Within transition-state theory on r2SCAN+rVV10, MoO2Cl2 adsorbed on a full inhibitor layer of trimethoxy(propyl)silane (bound by Si(nPr)(OMe)3 + H* → SiC5H13O2* + CH4O; 1.8 per nm²) on TiN(111) ending in a complete oxygen layer at the would-be nitrogen sites, with every third O atom bonded to H (1.62 nm² cell) (remark: not checked against measurements; the adsorbed precursor is ionized, so this holds only at about one per cell; with estimated vibrations) is found to have an Arrhenius activation energy for molecular desorption (400 °C) of 0.77 eV, a log10(ν_des / s⁻¹) for desorption of the intact molecule at 400 °C of 16.4, a log10 k_des (k_des in s⁻¹) for desorption of the intact molecule at 250 °C of 9.0, a log10 k_des (k_des in s⁻¹) for desorption of the intact molecule at 400 °C of 10.7 and a log10 k_des (k_des in s⁻¹) for desorption of the intact molecule at 550 °C of 11.7.
Trimethylaluminium adsorbed on clean (110) surface of tungsten (1.13 nm² cell) was studied in transition-state theory on rev-vdW-DF2//r2SCAN+rVV10 (remark: this method missed its lab check on desorption), where its Arrhenius activation energy for molecular desorption (250 °C) equals 1.82 eV, its log10 k_des (k_des in s⁻¹) for desorption of the intact molecule at 150 °C equals -1.9, its log10 k_des (k_des in s⁻¹) for desorption of the intact molecule at 250 °C equals 2.3, its log10 k_des (k_des in s⁻¹) for desorption of the intact molecule at 350 °C equals 5.1 and its log10 k_des (k_des in s⁻¹) for desorption of the intact molecule at 450 °C equals 7.1.
Within transition-state theory on optB88-vdW//r2SCAN+rVV10, tetraisopropoxohafnium adsorbed on a full inhibitor layer of bis(dimethylamino)dimethylsilane (bound by SiMe2(NMe2)2 + H* → SiC4H12N* + C2H7N; 2.1 per nm²), less one molecule per cell, on amorphous SiO2 with 4.1 OH per 100 Å² of surface (1.45 nm² cell) (remark: not checked against measurements; crowded by its periodic images; one patch of a glass that a learned potential made; the reference layer relaxed to a lower form; the slab has a lower form; with estimated vibrations) is found to have an Arrhenius activation energy for molecular desorption (250 °C) of 1.52 eV, a log10 k_des (k_des in s⁻¹) for desorption of the intact molecule at 150 °C of 1.8, a log10 k_des (k_des in s⁻¹) for desorption of the intact molecule at 250 °C of 5.2 and a log10 k_des (k_des in s⁻¹) for desorption of the intact molecule at 350 °C of 7.6.
Mo(CO)6 adsorbed on β-Si3N4(0001) surface with OH and NH densities of 6.0 and 6.0 nm⁻², respectively (1.50 nm² cell) was studied in transition-state theory on ωB97M-V//r2SCAN+rVV10 (remark: not checked against measurements; the slab has a lower form), where its Arrhenius activation energy for molecular desorption (250 °C) equals 0.58 eV, its log10 k_des (k_des in s⁻¹) for desorption of the intact molecule at 150 °C equals 10.1, its log10 k_des (k_des in s⁻¹) for desorption of the intact molecule at 250 °C equals 11.5, its log10 k_des (k_des in s⁻¹) for desorption of the intact molecule at 350 °C equals 12.4 and its log10 k_des (k_des in s⁻¹) for desorption of the intact molecule at 450 °C equals 13.0.
Tetrakis(dimethylamido)molybdenum adsorbed on amorphous Al2O3 with 7.2 OH per 100 Å² of surface (1.11 nm² cell) was studied in transition-state theory on ωB97M-V//r2SCAN+rVV10 (remark: not checked against measurements; a lower, reacted state exists; a structure isn't fully relaxed; one patch of a glass that a learned potential made; the slab has a lower form), where its Arrhenius activation energy for molecular desorption (250 °C) equals 1.48 eV, its log10 k_des (k_des in s⁻¹) for desorption of the intact molecule at 150 °C equals 4.3, its log10 k_des (k_des in s⁻¹) for desorption of the intact molecule at 250 °C equals 7.6, its log10 k_des (k_des in s⁻¹) for desorption of the intact molecule at 350 °C equals 9.9 and its log10 k_des (k_des in s⁻¹) for desorption of the intact molecule at 450 °C equals 11.5.
Within transition-state theory on rev-vdW-DF2//r2SCAN+rVV10, bis(cyclopentadienyl)cobalt adsorbed on clean (0001) surface of ruthenium (1.01 nm² cell) (remark: this method missed its lab check on desorption) is found to have an Arrhenius activation energy for molecular desorption (250 °C) of 1.62 eV, a log10 k_des (k_des in s⁻¹) for desorption of the intact molecule at 150 °C of -2.4, a log10 k_des (k_des in s⁻¹) for desorption of the intact molecule at 250 °C of 1.3, a log10 k_des (k_des in s⁻¹) for desorption of the intact molecule at 350 °C of 3.8 and a log10 k_des (k_des in s⁻¹) for desorption of the intact molecule at 450 °C of 5.5.
Tetrakis(dimethylamido)hafnium adsorbed on a full inhibitor layer of aniline (bound by aniline + OH* → C6H6N* + H2O; 4.2 per nm²), less one molecule per cell, on amorphous HfO2 with 6.7 OH per 100 Å² of surface (1.19 nm² cell) was studied in transition-state theory on rev-vdW-DF2//r2SCAN+rVV10 (remark: not checked against measurements; one patch of a glass that a learned potential made; with estimated vibrations), where its Arrhenius activation energy for molecular desorption (250 °C) equals 0.63 eV, its log10 k_des (k_des in s⁻¹) for desorption of the intact molecule at 150 °C equals 11.6 and its log10 k_des (k_des in s⁻¹) for desorption of the intact molecule at 250 °C equals 13.0.